Computed values

[r²SCAN] LuOsPd (space group P1): E_form = -0.59 eV/atom
[r²SCAN] Ba4CaGe (space group P4/nmm): E_form = -0.25 eV/atom